DFT results

Formula & Space group & Functional & Magnetic moment [Bohr magnetons per atom] \\
\hline
LuAgTe2 & P3m1 & r²SCAN & 0.0 \\